Computed values

| compound | symmetry | case | method | remark | result |
|---|---|---|---|---|---|
| TlMnAlF6 | P312 | neutral He interstitial, 27-atom cell | DFT-r2SCAN | - | M_tot per cell 15 Bohr magnetons; maximum site-projected spin moment 4.435 Bohr magnetons |
| ScInGa2N4 | C2/m, monoclinic | V_{Ga}⁰, 32-atom cell | AM05 | doubtful: the moment doesn't fit the electron count, so bands are partly filled on this k-mesh | M_tot per cell 1.516 Bohr magnetons; maximum site-projected spin moment 0.156 Bohr magnetons |
| antifluorite Mg2C | - | Rh_{Mg}, 3.85% Rh | DFT-r2SCAN | doubtful: the cell's symmetry or starting geometry may have kept it from a lower structure | M_tot per cell 3 Bohr magnetons; maximum site-projected spin moment 1.218 Bohr magnetons |
| Ba2SrB2O6 | C2/m, monoclinic | V_{B}⁰, 33-atom cell | DFT-r2SCAN | - | M_tot per cell 3 Bohr magnetons; maximum site-projected spin moment 1.035 Bohr magnetons |
| scheelite-type BaWO4 | I41/a | Lu substituting for Ba, 1 in 4 | DFT-PBEsol | doubtful | M_tot per cell 0.999 Bohr magnetons |
| MnHfF6 | R-3, rhombohedral | Nb_{Hf}, 1 in 4 | DFT-PBEsol | - | M_tot per cell 21 Bohr magnetons; maximum site-projected spin moment 4.365 Bohr magnetons |
| SiC | P3m1, trigonal | W_{Si} (site 1 of 5), 1 in 20 | PBEsol+SOC | doubtful: the moment doesn't fit the electron count, so bands are partly filled on this k-mesh | M_tot per cell 1.147 Bohr magnetons; maximum site-projected spin moment 0.793 Bohr magnetons; maximum absolute local orbital moment 0.072 Bohr magnetons |
| La2PbCl2 | P-3m1, trigonal | Cl_{Pb}⁰, 30-atom cell | r²SCAN+D3(BJ) | doubtful: the moment doesn't fit the electron count, so bands are partly filled on this k-mesh | M_tot per cell 1.188 Bohr magnetons; maximum site-projected spin moment 0.091 Bohr magnetons |